{"compound": "NaInS₂", "space_group": "R3̄m, rhombohedral", "method": "mBJ", "calculated smallest direct gap [eV]": 3.375}
{"compound": "ordered Ge₀.₇₅Si₀.₂₅", "space_group": "Pmn2₁, orthorhombic", "method": "PBE", "remark": "doubtful: the gap is so narrow that the bands may be crossed or inverted", "calculated smallest direct gap [eV]": 0.123}
{"compound": "ZrSi₂N₄", "space_group": "Pm, monoclinic", "system": "on the lattice of GeSi2N4", "method": "PBEsol", "calculated smallest direct gap [eV]": 1.506}
{"compound": "InGaAl₂Sb₄", "space_group": "Pm, monoclinic", "method": "PBE0@PBE", "calculated smallest direct gap [eV]": 1.497}
{"compound": "SrSnS₃", "space_group": "R3m, rhombohedral", "system": "at 3 GPa", "method": "PBE", "calculated smallest direct gap [eV]": 0.683}
{"compound": "ZnIn6SiN8", "space_group": "Pm", "method": "HSE06", "calculated smallest direct gap [eV]": 1.120}
{"compound": "GaAlBN₃", "space_group": "Cm, monoclinic", "method": "HSE06@PBE", "calculated smallest direct gap [eV]": 3.724}
{"compound": "HgMgSe2", "space_group": "P3m1", "method": "GW (G0W0@PBE)", "calculated smallest direct gap [eV]": 0.693}